Calculated properties

* Sr2La2CoTe2O12 (space group No. 148): PBEsol (remark: doubtful: two programs disagree under PBEsol) theoretical band gap 0.28 eV
* SrGeSe3 (space group C2/m): HSE06 theoretical band gap 2.03 eV